{"formula": "wurtzite GaN", "sg": "P63mc", "case": "Ge on Ga's site next to a vacancy of N, net spin 1 μB at charge +1 and 0 μB at charge 0", "xc": "HSE06 + one-dimensional multiphonon theory", "remark": "other routes probably dominate; such values missed their lab check badly, and real capture can be far faster", "direct non-radiative multiphonon capture cross-section for electrons at 300 K, defect initially in charge state +1 [cm²]": 6.7e-15, "direct non-radiative multiphonon capture cross-section for electrons at 150 K, defect initially in charge state +1 [cm²]": 1.3e-14, "direct non-radiative multiphonon capture cross-section for electrons at 450 K, defect initially in charge state +1 [cm²]": 4.3e-15, "direct multiphonon rate coefficient for electron capture at T = 300 K into the defect with initial charge q = +1 [cm³/s]": 1.7e-07, "activation energy of the electron capture cross-section near 300 K, charge state +1 [eV]": -0.03}
{"formula": "beta-Ga2O3", "case": "Hf_{Ga}-V_{Ga} associate, on the Ga site with 4 O neighbours at a mean 1.84 Å and the Ga site with 4 O neighbours at a mean 1.84 Å, net spin 2 μB at charge +2 and 1 μB at charge +1", "xc": "DD-r2SCAN", "remark": "one charge is never the lowest (negative U); the pair isn't bound at some charges; one vibration describes it poorly; such values missed their lab check", "Huang–Rhys factor on the q = +2 potential energy surface, starting from the q = +1 structure": 68, "effective mode energy in charge state +2, one-dimensional +2/+1 configuration coordinate [meV]": 21, "Huang–Rhys factor on the q = +1 potential energy surface, starting from the q = +2 structure": 80, "effective mode energy in charge state +1, one-dimensional +2/+1 configuration coordinate [meV]": 31, "FWHM at 0 K of the luminescence from electron capture by a centre of charge +2 [eV]": 0.51}
{"formula": "amorphous InGaZnO_x (In/Ga/Zn molar ratio 4/1/1)", "case": "In atom (bonded to 5 O; 2.48 Å from the defect) at interstitial H (charge -1; as H on metal; nearest metals Ga at 1.6 Å, Zn at 1.8 Å, In at 2.5 Å, Zn at 2.7 Å and Ga at 3.1 Å)", "xc": "HSE06 on r2SCAN geometries", "remark": "such values missed their lab check, which had only other elements; a learned potential made the glass; usually not the lowest form at this charge; includes a lasting rearrangement of the glass; the sign means little, as η is near 1", "¹¹⁵In NQCC (C_Q) [MHz]": 248}
{"formula": "β-Si3N4", "sg": "P63/m", "case": "point defect Tc_{Si}, net spin 0 μB at charge -1 and 1 μB at charge -2", "xc": "HISS", "remark": "such values missed their lab check", "emission bandwidth at 0 K for hole capture by a center of charge -2 [eV]": 0.56}
{"formula": "amorphous InGaZnO_x (In/Ga/Zn molar ratio 2/1/3)", "case": "O atom (neighbours Zn at 1.95 Å (which has 2 O), Zn at 2.06 Å (4 O), In at 2.23 Å (6 O), In at 2.28 Å (6 O); 3.77 Å from the defect) at an O vacancy holding one H (charge 0; as H on metal; the missing O was bonded to 1 In and 2 Zn; nearest metals Zn at 1.9 Å, In at 2.2 Å, Zn at 2.2 Å, In at 2.8 Å and Zn at 3.1 Å)", "xc": "HSE06 on r2SCAN geometries", "remark": "a learned potential made the glass; it may ionize in a larger cell; this form is never the stable one in HSE06", "site-projected s spin magnetisation (PAW sphere) [electrons]": 0.008, "α minus β p-electron population in the atom's PAW sphere [electrons]": 0.044}
{"formula": "Ru(0001)-p(2×2)-O (θ = 1/4, hcp sites)", "case": "surface Ru atom (bonded to O and 9 Ru, and to 2 C and Co of the adsorbate; 1.0 Å below the adsorbate-free surface's top heavy atom) beside reacted dicobalt hexacarbonyl tert-butylacetylene (split into C12H9Co2O6 (on O and Ru) and H (on Ru)), coverage 0.57 per nm²", "xc": "RPBE ΔSCF on r2SCAN+rVV10 geometries", "remark": "its lab check passed, but had no case like this; other products may be lower", "Ru 3d5/2 core-level binding energy relative to E_F (calibrated against one experimental peak) [eV]": 280.13, "ruthenium 3d5/2 core-electron binding energy shift (ΔCEBE) from the same level in the substrate [eV]": 0.14}
{"formula": "hydroxylated m-HfO2(-111) with 2.3 terminal and 2.3 bridging OH groups per nm²", "case": "band of the scissor of CH2 bonded to Al and C (2 modes per cell) at the reacting site after the step O-H* + AlEt3 → O-AlEt2* + C2H6, 1.3 nm² cell", "xc": "DFT (PBEsol)", "remark": "such values missed their lab check in r2SCAN+rVV10; the product may have lower forms", "ω_harm (intensity-weighted mean) [1/cm]": 1368}
{"formula": "sapphire (Al2O3)", "case": "Hf_{Al}-N_{O} associate, charge +1, spin 1/2, about C1 symmetry, nucleus: N with 3 Al at 1.91 to 2.06 Å and 1 Hf at 2.16 Å, part of the defect and with the most spin", "xc": "PBEsol on HSE06 geometries", "isotropic hyperfine parameter A_iso of ¹⁴N [MHz]": 18.0, "dipolar hyperfine coupling T of ¹⁴N (A∥ = A_iso + 2T) [MHz]": 33.5, "quadrupolar coupling constant C_Q for nitrogen-14 [MHz]": 5.26, "Voronoi spin population of the atom [electrons]": 0.723}
{"formula": "a-GaZnO (Ga:Zn = 5:1)", "case": "Ga atom (bonded to 5 O; 3.43 Å from the defect) at interstitial H (charge +1; as a hydroxyl; nearest metals Ga at 2.3 Å, Ga at 2.8 Å, Ga at 2.9 Å, Zn at 2.9 Å and Ga at 3.1 Å)", "xc": "HSE06 on r2SCAN geometries", "remark": "such values missed their lab check; a learned potential made the glass", "NQCC C_Q for Ga-71 [MHz]": 24.6}
{"formula": "Ni3Al", "sg": "Pm-3m", "case": "antisite disorder, long-range order parameter 0.74, where 1 is ordered and 0 random, begun with parallel moments", "xc": "DFT (PBEsol)", "rms displacement u_rms of atoms from their lattice sites [Å]": 0.08, "greatest principal strain in any simulation cell with respect to the perfect crystal of equal volume, uncertain by ≤2 points [%]": 1.1}
{"formula": "amorphous InGaZnO4 (cooled at 3 K/ps)", "case": "O atom (bonded to 1 In, 1 Ga and 1 Zn; 3.43 Å from the defect) at an O vacancy holding one H (charge -1; as H on metal; the missing O was bonded to 2 Ga and 2 Zn; nearest metals Ga at 1.6 Å, Zn at 1.7 Å, Zn at 2.0 Å, Ga at 2.5 Å and Zn at 3.4 Å)", "xc": "LAK on r2SCAN geometries", "remark": "such values missed their lab check; a learned potential made the glass; it may ionize in a larger cell; metals trap two of the electrons, and in HSE06 such forms are almost never as stable as charge +1", "nuclear quadrupole coupling constant C_Q of ¹⁷O [MHz]": 5.11}
{"formula": "rutile TiO2", "sg": "P42/mnm", "case": "point defect Tc_{Ti}, charge -1, spin 1, about D2h symmetry, nucleus: O with 2 Ti at 1.94 to 1.95 Å and 1 Tc at 2.00 Å, 2.0 Å from the atom with the most spin, mean of 2 alike", "xc": "HSE06 hybrid DFT", "¹⁷O A-tensor eigenvalue of smallest magnitude [MHz]": 1.43, "¹⁷O HFC principal value A_ii (second largest in magnitude) [MHz]": 1.69, "¹⁷O principal hyperfine coupling constant (largest in magnitude) [MHz]": 7.14, "core-polarization contribution to the ¹⁷O isotropic hyperfine coupling constant [MHz]": 2.00}
{"formula": "gaseous Ge(hmds)2", "case": "name: bis(bis(trimethylsilyl)amido)germanium", "xc": "ωB97M-V//ωB97X-D3(BJ)", "Ge 4p character of the excess-electron orbital in the relaxed anion [%]": 86, "N 2p character of the excess-electron orbital in the relaxed anion [%]": 6, "RMS radius of the excess-electron orbital in the relaxed anion [Å]": 2.0}
{"formula": "polar orthorhombic (Pca21) HfO2 with Ba on 3.12% of the cation sites and W on 3.12% of the cation sites", "case": "stress-free, one quasi-random Hf30BaWO64 cell, single domain, axis 1 the long one and 3 along the polarization as counted from fluorite", "xc": "r2SCAN+rVV10", "remark": "not checked against measurements", "C11 [GPa]": 342, "C22 [GPa]": 389, "C33 [GPa]": 365, "C23 [GPa]": 132, "C13 [GPa]": 98, "C12 [GPa]": 138}
{"formula": "zincblende GaAs", "sg": "F-43m", "case": "N_{As}-O_{As} associate, charge 0, spin 1/2, about Cs symmetry, nucleus: O with 3 Ga at 1.99 to 2.00 Å, part of the defect, 3.26 Å from the atom with the most spin", "xc": "r2SCAN on HSE06 geometries", "remark": "this charge is never the stable one", "nuclear quadrupole coupling constant of ¹⁷O [MHz]": 7.03, "Voronoi spin population of the atom [electrons]": 0.055}
{"formula": "interstitial H near the interfaces of the Si(001)/SiO2/ZrO2 stack", "case": "1.0 Å into the amorphous ZrO2 from interface 3, the second interface of SiO2 with ZrO2, bonded to 1 O at charge +1, bonded to 2 Zr at charge -1", "xc": "HISS", "remark": "one site in one model; not converged with the cell's size; its depth differs with its charge; the same calculation in HSE06 missed its lab check", "ε(+1/-1) − E_VBM, Si [eV]": 0.65}